Calculated properties

uncovered (111) face of rhodium, C atom (bonded to H and 2 C, and to Rh of the surface; one of 2 alike) of intact adsorbed pyrrole, adsorption density 1.01 nm⁻² by r2SCAN on r2SCAN+rVV10 geometries => Bader charge of C (ground state) -0.09 e, Bader charge of C (with the core hole, counting its charge) -1.15 e, adsorbate's gain of Bader electrons with the core hole (which overstates the charge transfer) 0.83
hydroxylated anatase TiO2(001), with 4.7 terminal OH per nm², C atom (in C2H6In; bonded to 3 H and In; one of 2 alike) of the adsorbed product of the step O-H* + InMe3 → O-InMe2* + CH4, coverage 0.78 per nm² by r2SCAN on r2SCAN+rVV10 geometries (remark: the real surface's full reconstruction is left out; the product may have lower forms) => Bader charge of C (ground state) -0.26 e, Bader charge of C (with the core hole, counting its charge) -1.21 e, adsorbate's gain of Bader electrons with the core hole (which overstates the charge transfer) 0.13
hydroxylated α-cristobalite SiO₂(101) (single silanols, 4.9 OH/nm²), C atom (in a molecule with no bond to the surface; bonded to 2 H, N and C; one of 8 alike) of intact adsorbed Hf(NEt2)4, adsorption density 0.61 nm⁻² by r2SCAN on r2SCAN+rVV10 geometries (remark: at best metastable, as a reacted form is lower) => Bader charge of C (ground state) 0.44 e, Bader charge of C (with the core hole, counting its charge) -0.71 e, adsorbate's gain of Bader electrons with the core hole (which overstates the charge transfer) 0.06, range of the initial-state C 1s shifts over the like atoms (highest less lowest) 0.75 eV
bare Ir(111), C atom (in C4O4W; bonded to O and W; one of 3 alike) of reacted W(CO)6 (split into C4O4W (on Ir) and 2 × CO (on Ir)), coverage 0.98 per nm² by r2SCAN on r2SCAN+rVV10 geometries (remark: other products may be lower) => Bader charge of C (ground state) 0.83 e, Bader charge of C (with the core hole, counting its charge) 0.16 e, adsorbate's gain of Bader electrons with the core hole (which overstates the charge transfer) 0.94, range of the initial-state C 1s shifts over the like atoms (highest less lowest) 0.17 eV
uncovered (0001) face of ruthenium, C atom (bonded to H, 2 C and Mo; one of 5 alike) of intact adsorbed Mo(C6H6)2, adsorption density 0.99 nm⁻² by r2SCAN on r2SCAN+rVV10 geometries (remark: partly dissociated, with a bond stretched by over 18%; at best metastable, as a reacted form is lower) => Bader charge of C (ground state) -0.11 e, Bader charge of C (with the core hole, counting its charge) -1.30 e, adsorbate's gain of Bader electrons with the core hole (which overstates the charge transfer) 0.94, range of the initial-state C 1s shifts over the like atoms (highest less lowest) 0.17 eV
clean monoclinic HfO₂(-111) surface, C atom (in C5HF6O2; bonded to 3 F and C; C-F 1.32 to 1.38 Å, C-C 1.53 Å) of reacted hexafluoroacetylacetone (enol) (split into C5HF6O2 (on Hf) and H (on O)), adsorption density 0.76 nm⁻² by r2SCAN on r2SCAN+rVV10 geometries (remark: other products may be lower) => Bader charge of C (ground state) 1.80 e
bare Mo(110), C atom (in C3H7Si; bonded to 2 H and 2 C) of reacted Si(nPr)Cl3 (split into C3H7Si (on Mo) and 3 × Cl (on Mo)), coverage 0.89 per nm² by r2SCAN on r2SCAN+rVV10 geometries (remark: other products may be lower; a charge-transfer final state, so the main line may lie higher) => Bader charge of C (with the core hole, counting its charge) -1.03 e, adsorbate's gain of Bader electrons with the core hole (which overstates the charge transfer) 0.71
clean C54 TiSi₂(001) surface, C atom (bonded to 3 H and C; one of 4 alike) of intact adsorbed SiH2(NEt2)2, adsorption density 0.64 nm⁻² by r2SCAN on r2SCAN+rVV10 geometries (remark: the thin slab distorts; the surface is metastable, as it has a lower form; partly dissociated, with a bond stretched by over 18%) => Bader charge of C (ground state) 0.03 e, Bader charge of C (with the core hole, counting its charge) -1.10 e, adsorbate's gain of Bader electrons with the core hole (which overstates the charge transfer) 0.49, range of the initial-state C 1s shifts over the like atoms (highest less lowest) 0.13 eV
hydroxylated α-Al₂O₃(0001) slab carrying 15.3 bridging OH groups per square nanometer of surface, C atom (in C13H17HfO; bonded to 3 C) of the adsorbed product of the step O-H* + Hf(MeCp)2Me(OMe) → O-Hf(MeCp)2(OMe)* + CH4, adsorption density 0.73 nm⁻² by r2SCAN on r2SCAN+rVV10 geometries (remark: the product may have lower forms) => Bader charge of C (ground state) -0.12 e, Bader charge of C (with the core hole, counting its charge) -1.21 e, adsorbate's gain of Bader electrons with the core hole (which overstates the charge transfer) 0.13
clean CoSi₂(111) with the surface stacking sequence Si/Co/Si, C atom (in C8H21N2Si; bonded to 3 C and N; C-C 1.52 to 1.53 Å, C-N 1.52 Å) of reacted SiH2(NHtBu)2 (split into C8H21N2Si (on Co and Si) and H (on Co and Si)), adsorption density 0.91 nm⁻² by r2SCAN on r2SCAN+rVV10 geometries (remark: other products may be lower) => Bader charge of C (ground state) 0.33 e, Bader charge of C (with the core hole, counting its charge) -0.74 e, adsorbate's gain of Bader electrons with the core hole (which overstates the charge transfer) 0.47
Si(100)-(2×1), with one H on each dimer atom, C atom (in C13H17HfO; bonded to 3 H and O) of the adsorbed product of the step Si-H* + Hf(MeCp)2Me(OMe) → Si-Hf(MeCp)2(OMe)* + CH4, coverage 0.85 per nm² by r2SCAN on r2SCAN+rVV10 geometries (remark: the product may have lower forms) => Bader charge of C (ground state) 0.61 e, Bader charge of C (with the core hole, counting its charge) -0.52 e, adsorbate's gain of Bader electrons with the core hole (which overstates the charge transfer) 0.16
gaseous (1,5-cyclooctadiene)(ethylcyclopentadienyl)iridium (Ir(EtCp)(cod)), C atom (bonded to H, 2 C and Ir; C-C 1.42 to 1.44 Å, C-Ir 2.28 Å; one of 2 alike), free molecule by r2SCAN on r2SCAN+rVV10 geometries => Bader charge of C (ground state) -0.14 e, Bader charge of C (with the core hole, counting its charge) -1.22 e
bare a-InGaZnO₄, C atom (bonded to H, O and 2 C) of intact adsorbed iPrOH, adsorption density 0.86 nm⁻² by r2SCAN on r2SCAN+rVV10 geometries (remark: one small patch, and a learned potential made the glass) => Bader charge of C (ground state) 0.44 e, Bader charge of C (with the core hole, counting its charge) -0.60 e, adsorbate's gain of Bader electrons with the core hole (which overstates the charge transfer) 0.14
4H-SiC (P63mc), vacancy of Si, 4H polytype, charge -4, on the Si site with 4 C at 1.88 to 1.89 Å by r²SCAN => Bader charge of C (mean over 4 atoms 2.1 Å from the defect's centre) -2.64 e, Bader charge of Si (mean over 12 atoms 3.0 Å from the defect's centre) 2.74 e
hydroxylated m-ZrO₂(-111) at a bridging OH coverage of 4.5 nm⁻², C atom (in C11H24HfN3; bonded to 3 H and N; one of 6 alike) of reacted HfCp(NMe2)3 (turned into C11H24HfN3 (with H from the slab, on O)), adsorption density 0.75 nm⁻² by r2SCAN on r2SCAN+rVV10 geometries (remark: other products may be lower) => Bader charge of C (ground state) 0.31 e, Bader charge of C (with the core hole, counting its charge) -0.79 e, adsorbate's gain of Bader electrons with the core hole (which overstates the charge transfer) 0.10, range of the initial-state C 1s shifts over the like atoms (highest less lowest) 0.34 eV
monoclinic Ga₂O₃, carbon–vacancy defect pair (C_O–V_O), charge -2, on the O site with 3 Ga at 1.84 to 1.94 Å and the O site with 4 Ga at 1.87 to 2.07 Å, atom: C with 4 Ga at 1.87 to 1.96 Å, part of the defect by r²SCAN => Bader charge of C (ground state) -1.50 e
bare Cu(111), C atom (bonded to 3 H and Si; one of 3 alike) of intact adsorbed SiMe3(NMe2), coverage 1.14 per nm² by r2SCAN on r2SCAN+rVV10 geometries => Bader charge of C (ground state) -0.79 e, range of the initial-state C 1s shifts over the like atoms (highest less lowest) 0.11 eV